Crystal  Space group  Functional  Result
PtScTaO6  P42nm  r²SCAN  principal EFG component Vzz at the Sc site 2.39 ×10²¹ V/m²; η of the EFG at Sc 0.02; Sc quadrupolar coupling constant CQ (absolute value) 12.7 MHz; highest pure quadrupole resonance frequency of scandium 2.72 MHz; principal EFG component Vzz at the Ta site -12.6 ×10²¹ V/m²; η of the EFG at Ta 0.99
La2Rh3Sn  R-3m  r²SCAN  plasma energy ħω_p 4.24 eV; r.m.s. Fermi speed 5.35 ×10⁵ m/s; resistivity–mean free path product (ρλ) 15.0 ×10⁻¹⁶ Ω m²; ωp,min 3.83 eV; largest intraband plasma frequency 4.96 eV; ρ0λ along the best axis 11.7 ×10⁻¹⁶ Ω m²
V3Ru4Zn  Pmmm  r²SCAN  nearest-neighbour V–Ru distance 2.51 Å; nearest-neighbour Ru–Zn distance 2.59 Å
La10Sn3As3  P-62m  r²SCAN  total DOS at the Fermi energy calculated with SOC 0.77 per eV per atom